Calculated properties

| compound | case | functional | remark | result |
|---|---|---|---|---|
| otherwise hydrogen-covered silicon (110) face | band of the bend of SiH bonded to three Si (4 modes per cell) at the reacting site before the step SiH2Cl2(g) → SiH2Cl* + Cl* (at two bonded surface atoms (bare Ge and bare Ge)), 1.3 nm² cell | r²SCAN+rVV10 | not checked against measurements; this method's intensities are noisy on Si and Ge, and weak ones by twofold or more | surface-normal component of the infrared intensity per cell 1.7 km/mol |
| the reaction Al(N(CH3)2)2* + RhCl(PF3)2* → Al(N(CH3)2)2Cl* + Rh(PF3)2* on Al/Rh-terminated RhAl(110) | - | harmonic transition-state theory on RPBE//rev-vdW-DF2 | only an estimate, as no saddle converged; further bonds break past the saddle | log10 of the site-normalized forward rate constant in s⁻¹ at unit coverages, 200 °C -2.8; log10 of the site-normalized forward rate constant in s⁻¹ at unit coverages, 300 °C 0.0; log10 of the site-normalized forward rate constant in s⁻¹ at unit coverages, 400 °C 2.0; lg(k_rev/s⁻¹) at 300 °C, site-normalised, unit coverages -8.6 |
| gas-phase reaction GeH → Ge + H | - | a collision-limit estimate on ωB97M(2)//PBE0-D3(BJ) | not checked against measurements | log10 of the upper limit to the high-pressure-limit rate constant (s⁻¹) at 200 °C -15.0; log10 of the upper limit to the high-pressure-limit rate constant (s⁻¹) at 300 °C -9.8; log10 of the upper limit to the high-pressure-limit rate constant (s⁻¹) at 400 °C -6.1 |
| Te(iPr)2 adsorbed on hydroxylated α-Al2O3(0001), with 15.3 bridging OH per nm² | coverage 0.73 per nm², intact | r²SCAN+rVV10 | - | shortest adsorbate-surface Te(ads)···H(surf) contact (non-bonded) 2.80 angstrom |